Calculated properties

Task: estimate the r2SCAN meta-GGA result for PbMgF6 (R-3) (at 600 K).
Answer: lattice thermal conductivity within one 100 nm grain (a) 1.9 W/(m K), lattice thermal conductivity within one 100 nm grain (b) 1.9 W/(m K) and lattice thermal conductivity within one 100 nm grain (c) 2.5 W/(m K)

Task: estimate the r2SCAN with spin–orbit coupling result for Sb2Te5 (C2/m) (remark: The undoped crystal's own electrons and holes change the coefficient by 10 μV/K or more up to 10¹⁹ per cm³ at 600 K and up to 10¹⁹ at 900 K, and the second set's often at heavier doping and lower temperature too. Those values, of which some even have their sign reversed, hang on the gap, and on giving electrons and holes the same relaxation time. r2SCAN usually makes a gap too narrow. HSE06 gives these bands a gap of 0.49 eV).
Answer: undoped Seebeck coefficient (300 K) -165 μV/K, undoped Seebeck coefficient (600 K) -114 μV/K and undoped Seebeck coefficient (900 K) -99 μV/K

Q: What does r2SCAN+U+rVV10 and HSE06 give for FeKCl4 (Pnna, no. 52)?
A: The electronic permittivity is 2.75, the ionic permittivity is 1.93, the refractive index is 1.66, the birefringence is 0.036, the reflectance below the gap is 0.061 and the electronic polarisability is 14.7 Å³ per formula unit.

Q: What does r2SCAN+rVV10 give for ordered CdSe0.25S0.75 (Pmn2_1, no. 31)?
A: The calculated least direct gap is 1.46 eV.

Task: estimate the r2SCAN meta-GGA result for RhPtF6 (P-1, no. 2) (evaluated at temperature T = 600 K).
Answer: cubic forces at classical thermal displacements percent of harmonic 26, four phonon percent of heat carrying phonons scattering 17 and tunnelling percent of conductivity 9

Task: estimate the r2SCAN meta-GGA result for InCuPr (P-62m, no. 189).
Answer: phonon energy below which half of the resistivity at 77 K lies 9.7 meV

Task: estimate the r2SCAN with spin–orbit coupling result for electrons in GaTaO4 (I41md).
Answer: Seebeck coefficient at 600 K (doping 1e+18 per cm³) -595 μV/K, Seebeck coefficient at 600 K (doping 1e+19 per cm³) -397 μV/K, Seebeck coefficient at 600 K (doping 1e+20 per cm³) -207 μV/K and Seebeck coefficient at 600 K (doping 1e+21 per cm³) -67 μV/K

Task: estimate the r2SCAN meta-GGA result for RuCeAsO (P4/nmm, no. 129).
Answer: formation energy -2.05 eV/atom